Formula, Symmetry, System, Theory, Result
Ti4AlSnC2, P-6m2, -, rVV10, electronic DOS in a window of about ±0.2 eV centered on the Fermi energy 0.373 states/eV per atom
Fe2CoNiGe8, Immm, -1.6% biaxial strain in the (010) plane, SevenNet-0 (machine-learned potential), strain-induced change in total energy 5.485 meV/atom; average in-plane stress (tensile positive) -3.314 GPa